SnSF2 in P1 was studied in r2SCAN+rVV10, where its formation energy from the elements equals -1.82 eV/atom.

the B₃AsP₂ (312) surface in Imm2 was studied in r2SCAN+rVV10, where its specific surface energy equals 2.12 J/m2.

Within r2SCAN, TcMn₄OsZn₂C in Pmmm is found to have a maximum local magnetic moment of 3.04 Bohr magnetons, a μ_0M of 1.23 T, a magnitude of the spin polarization at the Fermi level of 24 % and a min(E_non-FM) − E_FM of 43 meV per magnetic atom.

ZnP2S6 in I-42d was studied in r2SCAN, where its magnetization M equals 0.00 μ_B/atom.